Calculated properties

An O atom (bonded to 3 In at 2.02 to 2.11 Å) in a-InGaZnO4 (cooling rate 270 K/ps) (no defects, quench #6) was studied in LAK on r2SCAN geometries (remark: such values missed their lab check; a learned potential made the glass), where its quadrupole coupling C_Q of ¹⁷O equals 4.29 MHz.
Within DFT (r2SCAN), an O atom (bonded to 4 In at 2.09 to 2.24 Å) in In2O3 in the amorphous phase (no defects, quench #1) (remark: such values missed their lab check; a learned potential made the glass) is found to have a quadrupole coupling C_Q of ¹⁷O of 2.97 MHz and a field-gradient asymmetry η of 0.64.
An O atom (bonded to 1 In and 2 Zn; to 1 In and 3 Zn without the defect; 1.82 Å from the defect) at an O vacancy (charge +2; the missing O was bonded to 1 In and 2 Zn; nearest metals In at 2.1 Å, Zn at 2.3 Å, Zn at 3.0 Å, Ga at 3.3 Å and Zn at 3.4 Å) in a-In–Ga–Zn–O with cation ratio In:Ga:Zn = 1:3:6 was studied in DFT (r2SCAN) (remark: such values missed their lab check; a learned potential made the glass), where its quadrupole coupling C_Q of ¹⁷O equals -4.68 MHz and its field-gradient asymmetry η equals 0.61.
Within DFT (r2SCAN), an O atom (bonded to 4 In at 2.13 to 2.55 Å) in a-In–Ga–Zn–O with cation ratio In:Ga:Zn = 5:1:6 (no defects, quench #3) (remark: such values missed their lab check; a learned potential made the glass) is found to have a quadrupole coupling C_Q of ¹⁷O of 2.74 MHz and a field-gradient asymmetry η of 0.61.
An O atom (bonded to 3 Ga; 3.28 Å from the defect) at an O vacancy (charge +2; the missing O was bonded to 3 Ga; nearest metals Ga at 2.0 Å, Ga at 2.2 Å, Ga at 2.4 Å, Zn at 3.1 Å and Ga at 3.1 Å) in amorphous gallium zinc oxide with an atomic Ga:Zn ratio of 2:1 was studied in HSE06 on r2SCAN geometries (remark: such values missed their lab check; a learned potential made the glass), where its quadrupole coupling C_Q of ¹⁷O equals 4.93 MHz.
An O atom (bonded to 3 Ga at 1.83 to 1.93 Å) in Ga2O3 in the amorphous phase (no defects, quench #1) was studied in r2SCAN with semicore states (remark: such values missed their lab check; a learned potential made the glass), where its quadrupole coupling C_Q of ¹⁷O equals 5.74 MHz.
An O atom (bonded to 2 In and 1 Zn; 3.59 Å from the defect) at interstitial H (charge +1; as a hydroxyl; nearest metals Zn at 2.3 Å, Ga at 2.4 Å, Zn at 2.9 Å, Zn at 3.0 Å and In at 3.0 Å) in a-In–Ga–Zn–O with cation ratio In:Ga:Zn = 2:1:1 was studied in DFT (r2SCAN) (remark: such values missed their lab check; a learned potential made the glass; the structure isn't a minimum in HSE06), where its quadrupole coupling C_Q of ¹⁷O equals 3.71 MHz and its field-gradient asymmetry η equals 0.15.
Within DFT (r2SCAN), an O atom (bonded to 1 In and 3 Zn at 1.94 to 2.10 Å) in amorphous In-Zn oxide (In:Zn = 1:2) (defect-free, quenched sample 2) (remark: such values missed their lab check; a learned potential made the glass) is found to have a quadrupole coupling C_Q of ¹⁷O of 2.14 MHz and a field-gradient asymmetry η of 0.64.
An O atom (bonded to 1 In and 2 Ga; 3.78 Å from the defect) at interstitial H (charge -1; as H on metal; nearest metals Zn at 1.6 Å, Ga at 2.6 Å, Ga at 2.7 Å, Ga at 3.1 Å and Ga at 3.1 Å) in a-In–Ga–Zn–O with cation ratio In:Ga:Zn = 2:3:1 was studied in HSE06 on r2SCAN geometries (remark: such values missed their lab check; a learned potential made the glass; usually not the lowest form at this charge), where its quadrupole coupling C_Q of ¹⁷O equals 5.80 MHz.
An O atom (bonded to 3 Ga; 2.80 Å from the defect) at interstitial H (charge -1; as H on metal; nearest metals Ga at 1.5 Å, Ga at 2.8 Å, Ga at 3.1 Å, Ga at 3.3 Å and In at 3.4 Å) in amorphous indium gallium oxide with an atomic In:Ga ratio of 1:5 was studied in LAK on r2SCAN geometries (remark: such values missed their lab check; a learned potential made the glass; usually not the lowest form at this charge), where its quadrupole coupling C_Q of ¹⁷O equals 4.83 MHz.
Within HSE06 on r2SCAN geometries, an O atom (of a hydroxyl; neighbours In at 2.24 Å (which has 5 O), In at 2.29 Å (6 O), In at 2.34 Å (6 O); H at 0.974 Å; 0.97 Å from the defect) at interstitial H (charge +1; as a hydroxyl; nearest metals In at 2.6 Å, In at 2.7 Å, In at 2.8 Å, Ga at 3.0 Å and In at 3.2 Å) in a-In–Ga–Zn–O with cation ratio In:Ga:Zn = 10:1:1 (remark: such values missed their lab check; a learned potential made the glass) is found to have a quadrupole coupling C_Q of ¹⁷O of -5.90 MHz and a field-gradient asymmetry η of 0.51.